First-principles data

| Formula | Space group | Functional | Result |
|---|---|---|---|
| RbBe2AlF8 | R-3m | r2SCAN | electric field gradient (EFG) V_zz at rubidium nuclei 7.55 ×10²¹ V/m²; EFG asymmetry parameter η at the Rb site 0.00; Rb quadrupolar coupling magnitude 24.4 MHz; position of the highest-frequency peak in the rubidium NQR spectrum 12.2 MHz; electric field gradient (EFG) V_zz at beryllium nuclei -0.46 ×10²¹ V/m²; EFG asymmetry parameter η at the Be site 0.00 |
| tetragonal calcium palladium phosphide CaPd5P | P4/mmm | r2SCAN | ⟨V_Bader⟩(Ca) 11.3 Å^3; ⟨V_Bader⟩(Pd) 17.8 Å^3; ⟨V_Bader⟩(P) 12.5 Å^3 |